a 4-layer stack of WSe2 in AbA BcB CaC AbA stacking, sites lettered from the bottom, anions in capitals, in an applied vertical field D/ε0, positive upward, atoms held fixed
functional: DFT (LDA)
remark: not checked against measurements
theoretical band gap under an applied electric field of 2 V/nm: 0.752 eV

a 3-layer stack of WS2 in AbA BcB AbA stacking, sites lettered from the bottom, anions in capitals, in an applied vertical field D/ε0, positive upward, atoms held fixed
functional: DFT (LDA)
remark: not checked against measurements
theoretical band gap under an applied electric field of 2 V/nm: 1.022 eV

4-layer-thick MoSe₂ sheet with an AbA-BcB-CaC-AbA stacking arrangement, site letters run upward, cations lowercase and anions uppercase, external field D/ε0 measured along the upward surface normal, nuclei fixed
functional: rev-vdW-DF2
remark: not checked against measurements
theoretical band gap under an applied electric field of 2 V/nm: 0.670 eV